| crystal | symmetry | case | functional | calculated band gap [eV] |
|---|---|---|---|---|
| GaV$_2$C | R$\bar{3}$m | (11$\bar{2}$0) surface plane, t$_{film}$ = 7.3 Å | BLYP | 0.00 |